Calculated properties

With EAM (force field), we obtain for the (010) surface of TaWMo2 in Cmm2 (4.6 Å film) a surface energy γ of 2.21 J/m^2.
With DFT (PBEsol), we obtain for the (001) face of monoclinic AlPO4 (aluminum orthophosphate) in P2_1, #4 (4.5-Å-thick slab) a surface energy γ of 0.46 J/m^2.
Calculations on the (11-20) face of rhombohedral Cs2O (cesium monoxide) in R-3m, #166 (10.7-Å-thick slab) with DFT (PBE) yield a surface energy γ of 0.15 J/m^2.
With PBEsol+D3, we obtain for the (11-20) surface of MgZnO2 in P3m1 (9.9 Å film) (remark: doubtful: it includes the strain energy of another functional's geometry) a surface energy γ of 1.62 J/m^2.